Calculated properties

barium strontium scandium sulfide (BaSr2Sc2S6) (I4mm, #107) | DFT (PBEsol) | formation energy: -2.02 eV/atom
Si5C3Ge2 (Cm) | DFT (PBE) | formation energy: 0.15 eV/atom
Ga3AsSbP (Cm) | DFT (PBEsol) | formation energy: -0.24 eV/atom
aluminum indium gallium selenide (AlIn2Ga9Se12) (P31m, #157) | r2SCAN+D3(BJ) (remark: doubtful: it includes the strain energy of another functional's geometry) | formation energy: -0.68 eV/atom
yttrium scandium antimonide (Y2ScSb3) (Immm, #71) | r2SCAN meta-GGA (remark: doubtful: it includes the strain energy of another functional's geometry) | formation energy: -1.30 eV/atom
vanadium cobalt silicide (VCoSi) (F-43m, #216) | rSCAN | formation energy: -0.54 eV/atom
AlCN3Ta3 (Pmm2, #25) | LAK (remark: doubtful: it includes the strain energy of another functional's geometry) | formation energy: -0.79 eV/atom
ordered Zr0.5Ti0.5Si (Pmc2_1, #26) | PW91 (remark: doubtful: it includes the strain energy of another functional's geometry) | formation energy: -0.79 eV/atom
AgCu6 (C2/m) | DFT-LDA (remark: doubtful: it includes the strain energy of another functional's geometry) | formation energy: 0.08 eV/atom
Ge4S2SeTe (Pm) | MS2 (remark: doubtful: it includes the strain energy of another functional's geometry) | formation energy: -0.14 eV/atom
lutetium cobalt ruthenium boride (Lu2Co5RuB4) (Cmmm, #65) | MACE-MPA-0 (machine-learned potential) | formation energy: -0.52 eV/atom
In2S2Te (Cc, #9) | DFT (PBEsol) | formation energy: -0.43 eV/atom